Cs2TeBr4I2 in No. 139 by DFT-HSE06 (remark: without LO-TO splitting) => highest Γ-point phonon frequency 184 cm-1